{"formula": "free-standing (11-20)-cut membrane of corundum-structured Al2O3 (R-3c) comprising 6 cationic layers", "case": "orientation given for a 4.8 × 4.8 × 13.0 Å bulk cell, each surface carrying 5 adsorbed H2O per 36 Å²", "xc": "one-shot HSE06 on r²SCAN+rVV10 orbitals and geometries", "remark": "not checked against measurements", "total energy referenced to the bulk alpha phase (corundum structure, R-3c) and isolated H2O molecules (T = 0 K) [meV per cation]": -84.9}
{"formula": "a free-standing (101) film of 4 cation layers cut from anatase (I41/amd) TiO2", "case": "2×1 cell, with 2 HF taken up on each face per 39 Å² cell", "xc": "r²SCAN+rVV10", "remark": "not checked against measurements; sensitive to the arrangement of H; the k-mesh can miss a band edge", "ionisation potential averaged over the two faces [eV]": 7.90, "electron affinity referenced to the mean vacuum level of the two surfaces [eV]": 5.04, "computed energy band gap (counting any surface states) [eV]": 2.9}
{"formula": "clean Ir(111)", "case": "Si atom (bonded to 2 F, and to 2 Ir of the surface) of intact adsorbed SiF2, at a coverage of 0.98/nm²", "xc": "r²SCAN+rVV10", "length of the Si–F bond [Å]": 1.59, "Si–Ir bond length to the surface [Å]": 2.33, "z − z(top heavy atom of the adsorbate-free surface) [Å]": 2.0}
{"formula": "ZnInGaO4", "sg": "R3m, rhombohedral", "case": "selenium-on-oxygen substitution (Se_{O}), orientational average, 1×10²⁰ cm⁻³ neutral defects on Ga1Zn3-coordinated oxygen sites of the ordered structure", "xc": "PBEsol (partly with r²SCAN force constants) + T-matrix and Boltzmann transport", "remark": "the same calculation in r2SCAN missed its lab check; the real, disordered material conducts heat much less well", "lattice contribution to thermal conductivity at room temperature including boundary scattering with Lb = 20 nm [W/(m K)]": 4.65, "lattice contribution to thermal conductivity at room temperature including boundary scattering with Lb = 100 nm [W/(m K)]": 7.51, "lattice contribution to thermal conductivity at room temperature including boundary scattering with Lb = 1000 nm [W/(m K)]": 12.3}
{"formula": "beta-Si3N4", "sg": "P6_3/m, hexagonal", "case": "arsenic-on-silicon substitution (As_{Si}), in the q = -3 charge state", "xc": "DFT (r2SCAN)", "remark": "such values missed their lab check; the frozen core may make Si's shifts 10 to 20% too large", "Si 2p EB(defective) − EB(pristine) in the initial-state picture for an atom 3.9 Å from the defect centre [eV]": -2.27}
{"formula": "Li2RhAl", "sg": "F-43m, cubic", "xc": "LAK", "remark": "not checked against measurements", "total Fermi surface area, summed over both spins [Å⁻²]": 32.2, "average carrier speed at the Fermi level [×10⁵ m/s]": 8.90, "Fermi-level DOS per atom [states/(eV atom)]": 0.303}
{"formula": "SiCl3I(ads) → SiCl3(ads) + I(ads) on HfSi(210) (Si termination, b < c < a setting)", "xc": "rev-vdW-DF2", "remark": "the barrier may be too low, as DFT didn't follow the whole path; it probably has a faster way to split", "breaking Si-I bond distance at the TS [Å]": 3.56, "transition-state imaginary-mode wavenumber with immobile slab atoms, sign dropped [cm^-1]": 20, "net atomic Bader charges summed over the adsorbate in the transition state [e]": -1.06, "ZPE correction to Ea,fwd [eV]": 0.01}
{"formula": "orthorhombic Pca2_1 HfO2 doped with Sn on 3.12% of the cation sites, with uncompensated vacancies on 1.56% of the O sites", "case": "stress-free, one Hf31SnO63 SQS, monodomain, 1 = long axis, 3 = polarization direction with fluorite as the nonpolar reference", "xc": "hybrid DFT (HSE06)", "remark": "not checked against measurements", "stiffness matrix element C11 [GPa]": 359, "stiffness matrix element C22 [GPa]": 397, "stiffness matrix element C33 [GPa]": 394, "stiffness matrix element C23 [GPa]": 124, "stiffness matrix element C13 [GPa]": 96, "stiffness matrix element C12 [GPa]": 130}
{"formula": "single Si dopant replacing a host atom 2.1 Å under the Cu(111) surface", "xc": "rev-vdW-DF2", "remark": "this method missed its lab check on pure metals", "substitution energy of Si for Cu relative to bulk Si and bulk Cu [eV]": -0.18, "impurity segregation energy, E(this site) − E(same site type 4.1 Å deep) [eV]": 0.07}
{"formula": "bixbyite In2O3", "sg": "Ia-3", "case": "S on O's site, net spin 1 μB at charge +1 and 0 μB at charge 0", "xc": "HSE06 + one-dimensional multiphonon theory", "remark": "one charge is never the lowest (negative U); other routes probably dominate; such values missed their lab check badly, and real capture can be far faster", "electron capture cross-section σn at room temperature via direct multiphonon emission, defect charge q = +1 before capture [cm²]": 6.9e-15, "electron capture cross-section σn at 150 K via direct multiphonon emission, defect charge q = +1 before capture [cm²]": 1.4e-14, "electron capture cross-section σn at 450 K via direct multiphonon emission, defect charge q = +1 before capture [cm²]": 4.4e-15, "direct multiphonon electron capture coefficient at room temperature for the defect in charge state +1 [cm³/s]": 1.7e-07, "activation energy of the electron capture cross-section near 300 K, charge state +1 [eV]": -0.03}
{"formula": "gaseous SiHClBrI", "case": "name: bromochloroiodosilane", "xc": "ωB97X-D3(BJ)", "Si-H internuclear distance [Å]": 1.467, "Si-Cl internuclear distance [Å]": 2.032, "Si-Br internuclear distance [Å]": 2.191, "Si-I internuclear distance [Å]": 2.396, "θ_Br-Si-Cl [degrees]": 109, "θ_Br-Si-H [degrees]": 109}
{"formula": "beta-Ga2O3", "sg": "C2/m", "case": "Mg on Ga's site, charge -1, on the Ga site with 6 O at 1.94 to 2.07 Å", "xc": "DFT (r2SCAN)", "mean Bader charge per atom for 3 O atoms lying 2.0 Å from the defect center [e]": -1.35, "mean Bader charge per atom for 3 O atoms lying 2.1 Å from the defect center [e]": -1.34, "mean Bader charge per atom for 2 Ga atoms lying 3.0 Å from the defect center [e]": 1.99, "mean Bader charge per atom for 2 Ga atoms lying 3.1 Å from the defect center [e]": 2.00, "mean Bader charge per atom for 5 Ga atoms lying 3.3 Å from the defect center [e]": 1.90}
{"formula": "F⁻-assisted hydrolysis of the Si–O bond in SiF3-OSi(OH)3 (SiO2 cluster model) in aqueous solution", "case": "associative pathway, 3 additional explicit waters, etchant concentration 1 mol/L", "xc": "ωB97M-V/SMD//B3LYP-D4", "remark": "this method missed its lab check; the change with temperature is unreliable", "Gibbs free energy barrier at 80 °C (largest rise from the reactants or any preceding minimum, including off-path minima) [kJ/mol]": 76.0}
{"formula": "amorphous In-Ga-Zn-O (In:Ga:Zn = 10:1:1)", "case": "O atom (bonded to 2 In and 1 Ga at 1.87 to 2.21 Å), undefected host, quenched structure no. 4", "xc": "HSE06 on r²SCAN geometries", "remark": "such values missed their lab check; a learned potential made the glass", "oxygen-17 quadrupolar coupling C_Q [MHz]": 6.22}
{"formula": "first transition state in the aqueous cleavage of the Hf-N bond of Hf(NH2)3-NHHf(NH2)3 (a cluster model of a nitrogen-rich nitride of Hf) by HF with H3O⁺", "case": "3 further explicit waters, etchant at 1 mol/L, its parts already together, a path on which the metal first binds the new group; at this point: Hf-F forms", "xc": "B3LYP-D4/C-PCM", "length of the Hf–N bond to the leaving group [Å]": 2.230, "modulus of the imaginary frequency ωi [cm^-1]": 122, "incipient Hf–F bond length [Å]": 2.948, "angle between the incoming and leaving groups at the reaction center [degrees]": 68}
{"formula": "Si-I", "case": "substitutional beryllium dopant (Be_{Si}), charge -1, spin 1/2, about C3v symmetry, nucleus: Si with 3 Si at 2.36 Å and 1 Be at 2.37 Å, with the most spin", "xc": "hybrid DFT (HSE06)", "remark": "probably depends on the cell's size; the isotropic part lacks core polarization", "A_iso(²⁹Si) [MHz]": -112, "anisotropic HF interaction constant b for ²⁹Si (defined by A∥ = a + 2b) [MHz]": -29.6}
{"formula": "amorphous SiO2 with 4.1 OH per nm²", "case": "reaction O-[C3H9Si]* + Hf(OiPr)4 → O-Hf(OiPr)3* + [C3H9Si]OiPr (Hf(OiPr)4 = tetraisopropoxohafnium) at a full inhibitor layer of (dimethylamino)trimethylsilane (bound by SiMe3(NMe2) + H* → SiC3H9* + C2H7N; 2.8 per nm²), 1.45 nm² cell, gas at 10 Pa", "xc": "transition-state theory on optB88-vdW//r²SCAN+rVV10", "remark": "not checked against measurements; an unconfirmed saddle; one patch of a glass that a learned potential made; the separated products may be too high; the slab has a lower form; with estimated vibrations", "lg(r_net / s⁻¹) per site, competing pathways excluded, T = 150 °C": -17.9, "lg(r_net / s⁻¹) per site, competing pathways excluded, T = 250 °C": -15.7, "lg(r_net / s⁻¹) per site, competing pathways excluded, T = 350 °C": -14.2}
{"formula": "zinc-blende SiGe", "sg": "F-43m, cubic", "case": "pair made of a germanium vacancy and fluorine at an interstitial site (V_{Ge}–F_{i}), an ordered alloy, charge -2, spin 1/2, about Cs symmetry, nucleus: Si with 4 Ge at 2.41 to 2.45 Å, 2.45 Å from the atom with the most spin, mean of 2 alike", "xc": "hybrid DFT (HSE06)", "integrated spin magnetization in the atom's Voronoi volume [electrons]": 0.060, "atomic s spin population ρs (PAW sphere) [electrons]": 0.005, "Np↑ − Np↓ in the atom's PAW sphere [electrons]": 0.017, "d-orbital spin population in the atom's PAW sphere [electrons]": 0.002}
{"formula": "the reaction cyclo[C(CH2CH3)(O)CHCCHCHCH]* → CH3CH2C(O)CHCCHCHCH* on Ru(0001)", "xc": "harmonic transition-state theory on r²SCAN+rVV10//rev-vdW-DF2", "remark": "the same calculation in rev-vdW-DF2 missed its lab check on barriers", "log₁₀ of the forward rate constant kf (s⁻¹) at 200 °C": 4.8, "log₁₀ of the forward rate constant kf (s⁻¹) at 300 °C": 6.3, "log₁₀ of the forward rate constant kf (s⁻¹) at 400 °C": 7.3, "base-10 logarithm of the reverse reaction rate constant in s⁻¹ at 300 °C": -2.4}
{"formula": "fluorosilicate glass (SiOF) with 7% F (modelled as Si36F8O68)", "case": "reaction Si-F + H2O → Si-OH + HF of one molecule with one Si-F bond, at one 1.58 Å bond picked for a low transition state, with the attacked Si bonded to 1 F and 3 O, and the leaving F to 1 Si", "xc": "r²SCAN on r²SCAN+rVV10 geometries", "remark": "barely checked against measurements; the glass is a bond-switching model; probably about 0.2 eV too low, to judge by coupled cluster on molecules", "TS energy (relative to the isolated molecule and bare glass) [eV]": 0.82, "barrier height from the molecule's lowest-energy configuration adjacent to the bond [eV]": 0.39}
{"formula": "perovskite NaNbO3", "case": "stress-free, space group Cc, pseudocubic axes a ≤ b ≤ c", "xc": "PBEsol on r²SCAN+rVV10 geometries", "remark": "this method missed its lab check; functionals give different space groups", "clamped-ion permittivity ε∞,a": 5.33, "high-frequency dielectric constant along b": 5.32, "optical-frequency dielectric constant for E ∥ c": 5.32}
{"formula": "α-Ti", "sg": "P6_3/mmc, hexagonal", "case": "ruthenium-vacancy complex (Ru_{Ti}–V_{Ti}), at the global minimum of its migration energy profile", "xc": "DFT (PBEsol)", "remark": "a rival form or path lies close; this method missed its lab check", "defect relaxation volume [Å³]": -13.0}
{"formula": "SrTiO3 perovskite", "case": "(001) film clamped to the lattice of SrMoO3, space group Ima2", "xc": "r²SCAN+rVV10", "remark": "not checked against measurements", "average distance from Sr to its bonded neighbors [Å]": 2.750, "minimum Sr bond distance d_min [Å]": 2.639, "effective co-ordination number of strontium": 11.3, "maximum displacement d_max of Sr from its ideal site [Å]": 0.12, "average distance from Ti to its bonded neighbors [Å]": 1.944, "minimum Ti bond distance d_min [Å]": 1.878}
{"formula": "single gas-phase pair of neutral Ca and Co atoms", "case": "lowest-lying state found, classical elastic scattering, repulsive part of the interaction, vs. relative kinetic energy", "xc": "scalar-relativistic PBE0", "remark": "not checked against measurements", "MTCS at 100 eV [Å²]": 2.92, "MTCS at 300 eV [Å²]": 1.80, "MTCS at 1000 eV [Å²]": 0.985, "MTCS at 3000 eV [Å²]": 0.483}